Computed values

Task: estimate the MACE-MPA-0 (machine-learned potential) result for the (110) surface of HfOs in Pm-3m (4.6 Å film).
Answer: E_surf 2.35 J/m^2

Q: What does DFT-r2SCAN give for a (11-20)-oriented surface of CoPt in R-3m (9.3 Å slab) (remark: doubtful: it includes the strain energy of another functional's geometry)?
A: The E_surf is 2.09 J/m^2.

Task: estimate the DFT-r2SCAN result for the (010) surface of Ge2BiSbTe5 in Cm (6.1 Å film).
Answer: E_surf 0.11 J/m^2

Q: What does DFT-PBE give for the (001) surface of rock-salt ZrN in Fm-3m (9.2 Å film)?
A: The E_surf is 1.44 J/m^2.

Task: estimate the PET-OMat-S (machine-learned potential) result for a (100)-oriented surface of B27 TiSi (16.1 Å slab).
Answer: E_surf 2.28 J/m^2

Q: What does MACE-MPA-0+D3(BJ) (machine-learned potential) give for a (11-20)-oriented surface of MgZnO2 in P3m1 (4.9 Å slab)?
A: The E_surf is 1.49 J/m^2.

Task: estimate the PW91 result for the (11-20) surface of ZnSiN2 in R3m (4.6 Å film) (remark: doubtful: it includes the strain energy of another functional's geometry).
Answer: E_surf 1.50 J/m^2

Q: What does DFT-PBE give for a (10-11)-oriented surface of corundum-type In2O3 in R-3c (9.2 Å slab)?
A: The E_surf is 1.32 J/m^2.

Q: What does DFT-PBEsol give for a (100)-oriented surface of Si4C in I-4m2 (7.0 Å slab) (remark: doubtful: the cells may differ in a second way, such as a distortion that only some of them made, so their differences needn't come from the stated change)?
A: The E_surf is 1.27 J/m^2.

Task: estimate the DFT-r2SCAN result for a (111)-oriented surface of CuAl3 in Pm-3m (4.5 Å slab).
Answer: E_surf 0.89 J/m^2

Q: What does non-SCC DFTB+LJ (tight binding) give for a (11-20)-oriented surface of w-BN (7.6 Å slab)?
A: The E_surf is 1.46 J/m^2.

Q: What does DFT-PBE give for a (100)-oriented surface of NiFe in P4/nmm (7.5 Å slab)?
A: The E_surf is 2.35 J/m^2.

Task: estimate the DFT-PBE result for a (100)-oriented surface of La2SnS5 in Pbam (11.9 Å slab).
Answer: E_surf 0.35 J/m^2

Task: estimate the DFT-PBE result for a (010)-oriented surface of In3AlGaN2Sb3 in Cm (8.0 Å slab).
Answer: E_surf 0.19 J/m^2